Simulation summary

KZnSb (space group P6_3/mmc, hexagonal) | r²SCAN+rVV10 | density: 4.12 g/cm³ | formation energy with respect to competing phases: -99 meV per atom | cohesive energy per atom: 2.30 eV/atom
LiGaGeSe4 (space group I-4, tetragonal) | r²SCAN+rVV10 | density: 4.45 g/cm³ | formation energy with respect to competing phases: 3 meV per atom | cohesive energy per atom: 3.51 eV/atom
Ba2PdO3 (space group Immm, orthorhombic) | r2SCAN | density: 6.78 g/cm³ | cohesive energy per atom: 4.98 eV/atom
ordered LiBr1.5Cl0.5O2 (space group P2, monoclinic) | r²SCAN+rVV10 | density: 2.88 g/cm³ | formation energy with respect to competing phases: 102 meV per atom | cohesive energy per atom: 2.74 eV/atom
MgAg2Zn (space group P4/mmm) | r2SCAN | density: 7.59 g/cm³ | formation energy with respect to competing phases: 11 meV per atom | cohesive energy per atom: 2.36 eV/atom | DOS(E_F): 0.26 per eV per atom
chalcopyrite AgGaS2 (space group I-42d) | r²SCAN+rVV10 | density: 4.73 g/cm³ | formation energy with respect to competing phases: -61 meV per atom | cohesive energy per atom: 3.71 eV/atom; vs measured: density 4.72 g/cm³ (chalcopyrite, X-ray)
KNH2 (potassamide) (space group P2_1/m, monoclinic) | optB86b-vdW | density: 1.77 g/cm³ | formation energy with respect to competing phases: -79 meV per atom; vs measured: density 1.62 g/cm³
TaOs2Zn (space group Fm-3m, cubic) | r2SCAN | density: 17.56 g/cm³ | formation energy with respect to competing phases: 62 meV per atom | cohesive energy per atom: 6.56 eV/atom | DOS(E_F): 0.67 per eV per atom
CaSnTe2 (space group P4/mmm) | r²SCAN+rVV10 | density: 5.37 g/cm³ | formation energy with respect to competing phases: 14 meV per atom | cohesive energy per atom: 3.76 eV/atom
Ca3O2 (space group P-3m1, trigonal) | r²SCAN+rVV10 | density: 2.82 g/cm³ | formation energy with respect to competing phases: 121 meV per atom | cohesive energy per atom: 4.97 eV/atom | DOS(E_F): 0.21 per eV per atom
A15 Ti3Ir | r2SCAN | density: 8.90 g/cm³ | formation energy with respect to competing phases: -29 meV per atom | cohesive energy per atom: 5.91 eV/atom | DOS(E_F): 0.94 per eV per atom
Ta2GaC MAX phase (space group P6_3/mmc, hexagonal) | r2SCAN | density: 13.00 g/cm³ | formation energy with respect to competing phases: -13 meV per atom | cohesive energy per atom: 7.17 eV/atom | DOS(E_F): 0.38 per eV per atom; vs measured: density 13.05 g/cm³ (theoretical density from lattice parameters)
Li2GeN2 (space group I-42d) | r2SCAN | density: 3.72 g/cm³ | cohesive energy per atom: 3.89 eV/atom
Cs2NaGaI6 (space group Fm-3m, cubic) | r²SCAN+rVV10 | density: 4.59 g/cm³ | formation energy with respect to competing phases: 96 meV per atom | cohesive energy per atom: 2.63 eV/atom
Dy2O2Se (space group P-3m1, trigonal) | r2SCAN | density: 8.43 g/cm³ | formation energy with respect to competing phases: -98 meV per atom
NaLi2Au4 (space group I4/mmm, tetragonal) | r2SCAN | density: 10.91 g/cm³ | cohesive energy per atom: 2.94 eV/atom | DOS(E_F): 0.244 per eV per atom